Calculated properties

When the reaction Hf(MeCp)2Me(OMe) → C14H19HfO* + H* (by C-H scission; Hf(MeCp)2Me(OMe) = methoxo(methyl)bis(methylcyclopentadienyl)hafnium) at a full inhibitor layer of pyridine (bound by pyridine → pyridine*; 2.5 per nm²), less one molecule per cell, on clean Ru(0001) (1.57 nm² periodic slab model) is calculated with rev-vdW-DF2//r²SCAN+rVV10 (remark: not checked against measurements), the reaction energy (from the separated reactants to the adsorbed products) is -1.71 eV.

When the reaction AlCpI2* → AlCpI* + I* on Al-terminated θ-CuAl2(001) is calculated with r²SCAN+rVV10//rev-vdW-DF2 (remark: this method puts whole depositions too far uphill; an adsorbate has partly split), the reaction energy (each species adsorbed separately) is -0.01 eV.

When the surface reaction Mo(NH3)Br3(ads) → Mo(HBr)(NH2)Br2(ads) on Mo/N-terminated β-Mo2N(001) is calculated with optB88-vdW//rev-vdW-DF2 (remark: this method puts whole depositions too far uphill), the reaction energy (each species adsorbed separately) is 1.27 eV.

When CH2OH* → CHOH* + H* on N/Ti-terminated TiN(100) is calculated with r²SCAN+rVV10//rev-vdW-DF2 (remark: not checked against measurements), the reaction energy (each species adsorbed separately) is 1.15 eV.

We ran rev-vdW-DF2 on the reaction Ta(NH3)Br2* → Ta(HBr)(NH2)Br* on N-terminated ε-TaN(10-11) (remark: this method puts whole depositions too far uphill) and found that its reaction energy (each species adsorbed separately) is 1.30 eV.

When the reaction SiF* + H* → HF* + Si* on Mo/Si-terminated tetragonal MoSi2(110) is calculated with optB88-vdW//rev-vdW-DF2 (remark: not checked against measurements), the reaction energy (each species adsorbed separately) is 1.09 eV.

When the etch step NF3(g) → F (on 1 Ti) + NF2 (on 1 Ti) (NF3 breaking its N-F bond) on bare TiC(100) surface (in-plane supercell area: 1.21 nm2) is calculated with RPBE//r²SCAN+rVV10 (remark: not checked against measurements; the path was followed in a higher electronic state), the reaction energy (from the separated reactants to the product) is -1.33 eV.

We ran optB88-vdW//rev-vdW-DF2 on *CHOH → *COH + *H on C54-TiSi2(111) (Si-terminated) (remark: not checked against measurements) and found that its reaction energy (each species adsorbed separately) is 0.17 eV.

When the reaction SiMe3(NHSiMe3) → hmds* + H* (by N-H scission; SiMe3(NHSiMe3) = hexamethyldisilazane) on bare W(110) (1.13 nm² cell) is calculated with rev-vdW-DF2//r²SCAN+rVV10 (remark: not checked against measurements), the reaction energy (from the separated reactants to the adsorbed products, with the surface annealed) is -1.30 eV.

We ran rev-vdW-DF2 on SiI3N(C(CH3)(NCH3))(CH3)* → SiI2N(C(CH3)(NCH3))(CH3)* + I* on Si-terminated RhSi(011) (MnP-type, b < a < c) (remark: not checked against measurements; a lower, chelated state may have been missed) and found that its reaction energy (each species adsorbed separately) is -2.04 eV.

We ran r²SCAN+rVV10 on the reaction CH(CH3)2* → H* + C3H6(g) (β-hydride elimination; the group's β H atom goes to a surface Si atom that is two bonds from its site) at the two atoms of one dimer (Si-CH(CH3)2 and Si-H) on Si(001)-(2×1), bare except at the reaction site (2.36 nm² simulation cell) (remark: not checked against measurements; a state with two lone dangling bonds may have a lower, spin-polarized form) and found that its reaction energy (to the separated products) is 1.79 eV, its reaction energy (to the adsorbed products, before desorption) is 1.04 eV and its desorption energy of the gaseous product is 0.75 eV.

We ran RPBE//rev-vdW-DF2 on splitting of Sc(CH3)Cl2* into ScCl2* + CH3* on the mixed aluminum/scandium-terminated Al3Sc(111) surface (remark: this method puts whole depositions too far uphill) and found that its reaction energy (each species adsorbed separately) is 0.07 eV.

When the reaction CH2CH* → C2H2* + H* on Sc/Si-terminated ScSi(010) (axes c < a < b) is calculated with rev-vdW-DF2 (remark: not checked against measurements; the program warned about an electronic state), the reaction energy (each species adsorbed separately) is 0.09 eV.

We ran r²SCAN+rVV10//rev-vdW-DF2 on HF* → F* + H* on Al-terminated Al3Ti(110) (remark: not checked against measurements) and found that its reaction energy (each species adsorbed separately) is -1.49 eV.

We ran r²SCAN+rVV10 on the reaction N-H* + PCl3 → N-PCl2* + HCl on amorphous Si2N2O surface terminated with 1.7 NH2, 3.4 OH and 3.4 NH groups per nm² (1.18 nm² periodic slab model) (remark: not checked against measurements; its edge-sharing tetrahedra may be unusually reactive; one patch of a glass that a learned potential made; the adsorbed by-product has given its proton to another atom; the slab has a lower form) and found that its reaction energy (from the separated reactants to the adsorbed products) is -0.95 eV and its desorption energy of the gaseous product is 0.74 eV.

When the reaction CH3S* → CH3* + S* at a full inhibitor layer of methanethiol (bound by MeSH → CH3S* + ½ H2; 7.8 per nm²) on clean Mo(110) (1.54 nm² periodic slab model) is calculated with rev-vdW-DF2//r²SCAN+rVV10 (remark: r2SCAN+rVV10 missed its lab check on layers' densities and losses; the products may lie far above their lowest places), the reaction energy (to the adsorbed products) is -0.20 eV.

When CH3C(CH2)N* → CH3C(CH)N* + H* on Co/Si-terminated CoSi(100) is calculated with optB88-vdW//rev-vdW-DF2 (remark: not checked against measurements), the reaction energy (each species adsorbed separately) is 0.16 eV.

We ran rev-vdW-DF2 on r²SCAN+rVV10 geometries on the reaction Si-CH3 + H2S → Si-SH + CH4 of one molecule with one Si-CH3 bond in hydrogenated amorphous silicon carbon nitride (SiCN:H) with 39 at.% H (model composition Si36N22C28H54) (for one representative 1.86 Å Si–C bond, attacked Si coordinated by 2 N and 2 C, leaving C by 3 H and 1 Si, at 110°, 111° and 112° to the breaking bond) (remark: the same calculation in r2SCAN+rVV10 missed its lab check on reaction energies; the glass is a bond-switching model) and found that its reaction energy (from the free gas and the empty glass, with the by-product removed to the gas, negative if favourable) is -0.81 eV.

We ran optB88-vdW//rev-vdW-DF2 on the surface reaction CH3C(O)CC(CH3)O(ads) + O(ads) → CH3C(O)CC(CH2)O(ads) + OH(ads) on Ir(211) (remark: not checked against measurements) and found that its reaction energy (each species adsorbed separately) is 0.28 eV.

We ran ωB97M-V//r²SCAN+rVV10 on the reaction O-H* + SiH(NMe2)3 → O-SiH(NMe2)2* + HNMe2 (SiH(NMe2)3 = tris(dimethylamino)silane) at a full inhibitor layer of (dimethylamino)trimethylsilane (bound by SiMe3(NMe2) + H* → SiC3H9* + C2H7N; 2.8 per nm²), less one molecule per cell, on amorphous SiO2 with 4.1 OH per nm² (1.45 nm² cell) (remark: not checked against measurements; one patch of a glass that a learned potential made; the by-product is still bonded; the slab has a lower form) and found that its reaction energy (from the separated reactants to an intermediate that still holds the by-product) is -0.15 eV.

We ran r²SCAN+rVV10//rev-vdW-DF2 on SiHCl3(ads) → SiCl3(ads) + H(ads) on Si-terminated NiSi2(111) (remark: not checked against measurements) and found that its reaction energy (each species adsorbed separately) is -0.97 eV.

When the reaction MoOCl4 → MoOCl3* + Cl* on amorphous WO3 with 4.1 × 10¹⁴ OH/cm² (model of W native oxide) (1.46 nm² periodic slab model) is calculated with HSE06-D3(BJ)//r²SCAN+rVV10 (remark: not checked against measurements; one patch of a glass that a learned potential made), the reaction energy (from the separated reactants to the adsorbed products) is -1.12 eV.

We ran r²SCAN+rVV10 on the reaction O-H* + MoOF4 → O-MoOF3* + HF at a full inhibitor layer of aniline (bound by aniline + OH* → C6H6N* + H2O; 4.5 per nm²), less one molecule per cell, on a-Al2O3 with an OH site density of 7.2 sites/nm² (1.11 nm² periodic slab model) (remark: not checked against measurements; one patch of a glass that a learned potential made; other bonds change too; the slab has a lower form) and found that its reaction energy (from the separated reactants to the separated products) is -0.40 eV.

When the reaction CH3NH2* → CH3* + NH2* on Co/Si-terminated CoSi2(110) is calculated with optB88-vdW//rev-vdW-DF2 (remark: not checked against measurements), the reaction energy (each species adsorbed separately) is -0.71 eV.

We ran rev-vdW-DF2 on the reaction AlH(Me-amd)* → Al(Me-amd)* + H* on Al/Co-terminated CoAl(110) (Me-amd: N,N'-dimethylacetamidinate) (remark: this method puts whole depositions too far uphill) and found that its reaction energy (each species adsorbed separately) is -0.08 eV.

We ran r²SCAN+rVV10 on the reaction Si-Si + NH3 → Si-NH2 + H-Si of one molecule with one Si-Si bond in amorphous Si44O66 cell representing SiOₓ at x = 1.5 (lowest-lying among such bonds considered) (remark: this method missed its lab check on reaction energies; the glass is a bond-switching model) and found that its reaction energy (from the free gas and the empty glass, negative if favourable) is -1.65 eV.

We ran optB88-vdW//rev-vdW-DF2 on the reaction cyclo[C(CH3)CH2CH2CHCH]* → MeCpH* + H* on Pt(111) (MeCpH: 1-methylcyclopentadiene) (remark: not checked against measurements) and found that its reaction energy (each species adsorbed separately) is -0.14 eV.

When the etch step (*Ge)(*GeF)(*Si)SiF + F2(g) → (*Ge)(*Si)SiF2 + *GeF2 (F2 breaking the Si-Ge dimer bond) on F-terminated Si0.5Ge0.5(100)-(2×1) surface with one F per dimer atom (initial Si site coordination: 1 F at 1.59 Å + 1 Si at 2.36 Å + 2 Ge at 2.39/2.47 Å, A_cell = 1.22 nm²) is calculated with HSE06-D3(BJ)//r²SCAN+rVV10 (remark: not checked against measurements; one random arrangement of the alloy), the reaction energy (from the separated reactants to the product) is -7.49 eV.

We ran RPBE//rev-vdW-DF2 on AlCl2F(ads) → AlCl2(ads) + F(ads) on Al-terminated Al3Ta(110) (remark: this method puts whole depositions too far uphill) and found that its reaction energy (each species adsorbed separately) is 0.67 eV.

We ran HSE06-D3(BJ)//r²SCAN+rVV10 on the reaction N-H* + Mo(NMe2)4 → N-Mo(NMe2)3* + HNMe2 (Mo(NMe2)4 = tetrakis(dimethylamido)molybdenum) at a full inhibitor layer of acetic acid (bound by AcOH + NH2* → C2H3O2* + NH3; 4.3 per nm²), less one molecule per cell, on amorphous Si3N4, surface groups: 4.3 NH2/nm² + 4.3 NH/nm² (1.16 nm² periodic slab model) (remark: not checked against measurements; its edge-sharing tetrahedra may be unusually reactive; its electronic state is in doubt; one patch of a glass that a learned potential made; the slab has a lower form) and found that its reaction energy (from the separated reactants to the adsorbed products) is 0.03 eV.

We ran r²SCAN+rVV10 on the reaction Si-N + H2 → Si-H + H-N of one molecule with one Si-N bond in amorphous SiOCN with 11 at.% H (Si40O40N18C10H14 model) (one site selected as typical, initial bond length 1.71 Å, attacked Si linked to 1 O and 3 N, leaving-group N to 3 Si at 117° and 135° to the bond being broken) (remark: this method missed its lab check on reaction energies; the glass is a bond-switching model; the attacked bond doesn't fully break) and found that its reaction energy (from the free gas and the empty glass, negative if favourable) is 2.06 eV.

We ran r²SCAN+rVV10 on the reaction C4H12NOSi* + H2O → C4H13NOSi + OH* at a full inhibitor layer of bis(dimethylamino)dimethylsilane (bound by SiMe2(NMe2)2 + H* → SiC4H12N* + C2H7N; 2.3 per nm²) on m-ZrO2(-111) hydroxylated with 4.5 bridging OH nm⁻² (1.33 nm² periodic slab model) (remark: this method missed its lab check on layers' densities and losses) and found that its reaction energy (from the separated reactants to the adsorbed products) is -0.24 eV, its reaction energy (from the separated reactants to the separated products) is 1.16 eV and its desorption energy of the gaseous product is 1.40 eV.